At the r2SCAN meta-GGA level, Ba$_2$Zn$_5$O$_7$ (barium zinc oxide) [Pmn2$_1$] shows a bulk modulus K of 95 GPa.
At the r2SCAN meta-GGA level, PaNiC$_2$ (protactinium nickel carbide) [P4/nmm] shows a bulk modulus K of 241 GPa.